Hf$_3$Pd$_3$Cu$_2$AuIn$_3$ (Imm2) / r2SCAN+SOC / electronic density of states near the Fermi level (within about 0.4 eV): 0.386 states/eV per atom / mixing energy relative to HfPdCuIn and HfPdAuIn in the F$\bar{4}$3m structure: 6.478 meV per atom
potassium indium bismuth iodide K2InBiI6 (R3) / MVS / m$_e$*: 0.40 m_0